Computed values

r²SCAN ΔSCF on r²SCAN+rVV10 geometries run on amorphous SiO2 with a surface OH density of 4.1 nm⁻², Mo atom (bonded to 5 Cl, and to O of the surface) of intact adsorbed MoCl5, coverage 0.69 per nm² (remark: not checked against measurements; one small patch, and a learned potential made the glass; the surface is metastable, as it has a lower form; about the mean of a spin-split line; less sure for a transition metal in a compound) finished: core-level Mo 3d5/2 binding-energy shift relative to Mo bonded to 6 C in gaseous hexacarbonylmolybdenum = 3.66 eV, initial-state part of the Mo 3d5/2 shift (relative to Mo bonded to 6 C in gaseous hexacarbonylmolybdenum) = 4.31 eV, final-state (screening) part of the Mo 3d5/2 shift (relative to Mo bonded to 6 C in gaseous hexacarbonylmolybdenum) = -0.65 eV